Calculations on the (W_Hf + H_i) complex in m-hafnia (energetically preferred configuration in each charge state) with DD-r²SCAN (remark: not checked against measurements) yield a relaxation volume for q = -1, EF at the VBM of 4.2 Å^3 and a defect relaxation volume in charge state -1 at EF = E_CBM of 3.0 Å^3.
With r²SCAN, we obtain for Mn_Ga in β-gallium(III) oxide (energetically preferred configuration in each charge state) (remark: not checked against measurements) a relaxation volume for q = -1, EF at the VBM of 7.0 Å^3 and a defect relaxation volume in charge state -1 at EF = E_CBM of -0.2 Å^3.
With r²SCAN, we obtain for interstitial O in 3C-SiC (F-43m) (in the lowest form on its migration path) (remark: depends on the cell's size; not checked against measurements) a defect relaxation volume for q = 0 of 10.3 Å^3.
Calculations on vanadium in an interstitial position in germanium (in the energetically most favorable arrangement on its migration route) with DD-r²SCAN (remark: the same calculation in r2SCAN missed its lab check) yield a relaxation volume for q = +1, EF at the VBM of 12.4 Å^3 and a defect relaxation volume in charge state +1 at EF = E_CBM of 20.2 Å^3.
Calculations on Re_Si in silicon (energetically preferred configuration in each charge state) with r²SCAN yield a relaxation volume for q = +1, EF at the VBM of 3.3 Å^3, a defect relaxation volume in charge state +1 at EF = E_CBM of 0.4 Å^3, a ∂E^f/∂ε_biax, (001) plane, tensile ε > 0, q = +1, EF = VBM of -25 meV/% and a dE_f/dε (uniaxial stress ∥ [110], tensile ε > 0, q = +1, EF = E_VBM) of -12 meV/%.
With HSE, we obtain for Fe_i in IGZO (P2/m, monoclinic) (ordered-cation model, at the energy minimum of the migration pathway) (remark: not checked against measurements) a relaxation volume for q = +3, EF at the VBM of 25.3 Å^3 and a defect relaxation volume in charge state +3 at EF = E_CBM of 36.4 Å^3.
Calculations on a vacancy of N in wurtzite AlN (P63mc) (in its lowest form at each charge) with DD-r²SCAN (remark: not checked against measurements) yield a defect relaxation volume for q = 0 of -0.2 Å^3, a formation energy sensitivity to equibiaxial tensile strain in the (001) plane for the defect with charge 0, ∂E_form/∂ε of 19 meV/%, a lowest slope of formation energy vs. tensile strain among defect orientations, uniaxial stress along [100], charge 0 of -13 meV/% and a strain derivative of the defect formation energy for uniaxial stress along [100] (tensile strain positive), charge state 0, maximum over defect orientations of 46 meV/%.
With HSE, we obtain for Mg_Si in β-silicon nitride (P6_3/m, hexagonal) (energetically preferred configuration in each charge state) (remark: not checked against measurements) a defect relaxation volume for q = 0 of 10.4 Å^3.